compound & theory & remark & result \\
\hline
F-43m ZnS(110) on R-3m NaHoS2(10-14) & r²SCAN+rVV10 with HSE06 band edges & 4f levels left out & VBM of the film relative to the substrate 0.398 eV; CBM of the film relative to the substrate 0.692 eV \\
Fm-3m BaO(100)/Fm-3m MgO(100) heterointerface & r²SCAN+rVV10 with HSE06 band edges & - & VBM of the film relative to the substrate 1.06 eV; CBM of the film relative to the substrate -2.41 eV \\
I-42d SiO$_2$(110)/P4$_3$2$_1$2 ZnP$_2$(001) heterointerface & r²SCAN+rVV10 with HSE06 band edges & - & VBM of the film relative to the substrate -3.53 eV; CBM of the film relative to the substrate 2.18 eV \\
F-43m GaSb(110)/Fm-3m RbI(110) heterointerface & r²SCAN+rVV10 with HSE06 band edges & - & VBM of the film relative to the substrate 2.60 eV; CBM of the film relative to the substrate -1.39 eV \\
Fm-3m KBr(110)/P-4m2 HgCdTe$_2$(112) [zincblende (110)] heterointerface, lattice match 3 & r²SCAN+rVV10 with HSE06 band edges & - & VBM of the film relative to the substrate -2.27 eV; CBM of the film relative to the substrate 2.81 eV \\
I-4 ZnGa$_2$S$_4$(100)/F-43m ZnS(100) heterointerface & r²SCAN+rVV10 with HSE06 band edges & - & VBM of the film relative to the substrate -0.222 eV; CBM of the film relative to the substrate -0.0537 eV \\
P63/mmc BN(0001) on Pnma BaSi2O5(100) & r²SCAN+rVV10 with HSE06 band edges & - & VBM of the film relative to the substrate -0.365 eV; CBM of the film relative to the substrate -1.53 eV \\
Fm-3m NaBr(100)/I4mm Pb$_2$ZrTiO$_6$(110) [perovskite (100)] heterointerface & r²SCAN+rVV10 with HSE06 band edges & - & VBM of the film relative to the substrate 0.0674 eV \\
Fm-3m KI(100)/Pnna GeAsSe(001) heterointerface & r²SCAN+rVV10 with HSE06 band edges & - & VBM of the film relative to the substrate -0.0659 eV; CBM of the film relative to the substrate 2.37 eV \\
Fm-3m CaS(100)/I4/mmm Th$_2$N$_2$Te(101) heterointerface, lattice match 2 & r²SCAN+rVV10 with HSE06 band edges & - & VBM of the film relative to the substrate -1.38 eV; CBM of the film relative to the substrate -0.0314 eV \\
Pna2$_1$ ZnSiN$_2$(010)/R-3 SbI$_3$(10-11) heterointerface & r²SCAN+rVV10 with HSE06 band edges & - & VBM of the film relative to the substrate -0.484 eV; CBM of the film relative to the substrate 2.21 eV \\
I4$_1$/a AgTcO$_4$(001)/Fd-3m Si(100) heterointerface & r²SCAN+rVV10 with HSE06 band edges & - & VBM of the film relative to the substrate -2.01 eV; CBM of the film relative to the substrate -0.613 eV \\
C2/c BiVO$_4$(010)/Pbcm TlF(100) heterointerface, lattice match 2 & r²SCAN+rVV10 with HSE06 band edges & - & VBM of the film relative to the substrate -1.27 eV; CBM of the film relative to the substrate -1.62 eV \\
Fm-3m CaF$_2$(110)/Pm-3m LaAlO$_3$(110) heterointerface & r²SCAN+rVV10 with HSE06 band edges & - & VBM of the film relative to the substrate -2.85 eV; CBM of the film relative to the substrate 1.78 eV \\
Fm-3m BaF$_2$(111)/P-1 HfZrO$_4$(001) [baddeleyite (001)] heterointerface & r²SCAN+rVV10 with HSE06 band edges & - & VBM of the film relative to the substrate -3.11 eV; CBM of the film relative to the substrate 0.352 eV \\
P4/nmm NdOCl(001)/F-43m GaP(110) heterointerface & r²SCAN+rVV10 with HSE06 band edges & 4f levels left out & VBM of the film relative to the substrate -2.24 eV; CBM of the film relative to the substrate 1.49 eV \\